Formula	Space group	Case	Functional	Remark	Result
PtGaAl	F-43m	-	DFT-r2SCAN	-	shear elastic modulus 32 GPa; Young modulus 90 GPa
B3AsSe2	P-3m1	-	DFT-HSE06	-	calculated minimum direct energy gap 2.14 eV
Ni3Li2O5	R-3m	-	DFT-r2SCAN	the magnetic order is undecided	total magnetic moment per atom 0.4 Bohr magnetons per atom
InScSe2	R-3m	-	r2SCAN+rVV10	-	V/N 25 Å³/atom
HfYN2	Fd-3m	-	DFT-r2SCAN	-	spectral width of the transparent region above the lowest plasmon frequency 0.53 eV; bandwidth of hyperbolic dispersion 0.00 eV; metric chroma (C*) 97; CIE 1976 lightness (L*) 87; redness (a*) -6; yellowness (b*) 97
Ni2LaSi2	I4/mmm	-	DFT-r2SCAN	-	shear elastic modulus 64 GPa; Young modulus 164 GPa
HgCuTeI	Pmma	gap: HSE06, wavelength: 589, thickness: 30	HSE06 (with r2SCAN's spin-orbit coupling added)	-	calculated E_g^SOC 1.84 eV; calculated E_g^dir − E_g (with SOC) 0.01 eV
AuCdAgGeTe4(110) slab	I-4	-	DFT-r2SCAN	-	surface energy σ 0.3 J/m²
TaB	Pnma	spin-orbit: if heavy	the Boltzmann equation for a metal (r2SCAN, scaled by Ziman's formula, with PBEsol's spin-orbit correction)	-	electrical resistivity due to phonon scattering at 77 K in the Ziman approximation, using r2SCAN with any correction for spin-orbit interaction 1.30 μΩ cm
ε-TaN(11-20) slab	P-62m	-	DFT-r2SCAN	-	surface energy σ 2.9 J/m²
Al6TiLi	Fm-3m	spin-orbit: if heavy	isotropic Eliashberg theory in r2SCAN	-	T_c from the isotropic Eliashberg equations using r2SCAN with any SOC correction applied 0.0 K
BeZn3Se4	P-4m2	temperature: 300	Boltzmann equation in PET-MAD, on a structure that the potential relaxed and DFT didn't	-	mean lattice thermal conductivity κ_L at 300 K (BTE, machine learning potential) 16.13 W m⁻¹ K⁻¹; phonon thermal conductivity in the direction of highest conductivity at 300 K from Boltzmann transport calculations with an ML potential 17.12 W m⁻¹ K⁻¹; lattice thermal conductivity along the least conductive direction at 300 K (BTE, machine-learned potential) 14.15 W m⁻¹ K⁻¹; lattice thermal conductivity anisotropy ratio κ_max/κ_min at 300 K (BTE, machine-learned potential) 1.21; κ_L,avg (300 K, isotopically pure, BTE, MLIP) 17.10 W m⁻¹ K⁻¹; avg. phonon linewidth/frequency (300 K, BTE, ML potential) 0.82 %
TiLa2O5	P2_1/c	-	DFT-PBEsol	-	bulk modulus K 110 GPa
Bi4Cd	P2_1/c	-	r2SCAN+rVV10	-	density 8.91 g cm⁻³; E_coh 2.21 eV per atom; DOS(E_F) 0.13 per eV per atom
LaOSe(100) slab	P2_1/c	-	DFT-r2SCAN	may be polar	surface energy σ 1.5 J/m²
Fe3Mn3Si2(0001) slab	R3m	-	DFT-r2SCAN	-	surface energy σ 2.4 J/m²